Calculated properties

polar Pca2₁ phase of HfO₂ with 3.12 cat.% Ba and 3.12 cat.% W, fully relaxed Hf₃₀BaWO₆₄ supercell, one special quasi-random structure by r2SCAN+rVV10 -> average transverse effective charge Z*_T of Ba 2.94 e, average transverse effective charge Z*_T of Hf 5.22 e, average transverse effective charge Z*_T of W 6.64 e, average transverse effective charge Z*_T of O -2.60 e